Computed values

When GeSSe (space group #156) is calculated with PBE+D3(BJ), the K0 is 39 GPa.
When InAlCu₂Ni₂ (space group #156) (superlattice, 1/1 stacking) is calculated with PET-OMat-S (machine-learned potential), the K0 is 114 GPa.
We ran SevenNet-l3i5 (machine-learned potential) on Co2Cu2AlGaAs2 (space group Pm) (1 + 1 superlattice) (remark: doubtful: it relaxed to a cell whose proportions differ from the given one's by over 8%) and found that its K0 is 117 GPa.
We ran DFT-LDA on WGe2 (space group I4/mmm) and found that its K0 is 200 GPa.
We ran Stillinger-Weber (force field) on ZnCd₃S₂Te₂ (space group #6) and found that its K0 is 57 GPa.
We ran DFT (PBE) on InAlGa₂Sb₄ (space group #25) (superlattice, 1/1 stacking) and found that its K0 is 43 GPa.
When TaNbGa6 (space group Cmme) (2 + 2 superlattice) is calculated with PET-OMat-S (machine-learned potential), the K0 is 124 GPa.
We ran PET-OMat-S (machine-learned potential) on PdNiCo (space group #156) and found that its K0 is 182 GPa.
When WMoSrBaO₆ (space group #123) (superlattice, 2/2 stacking) is calculated with PET-OMat-S (machine-learned potential), the K0 is 146 GPa.
We ran MACE-MPA-0 (machine-learned potential) on TaTiNb2Re4 (space group P2/m) (1 + 1 superlattice) and found that its K0 is 298 GPa.
We ran r²SCAN+rVV10 on WMoSe2S2 (space group P-6m2) (2 + 2 superlattice) and found that its K0 is 55 GPa.
We ran rigid-ion Morse (force field) on BaSrTiSnO6 (space group P4/mmm) (2 + 2 superlattice) and found that its K0 is 159 GPa.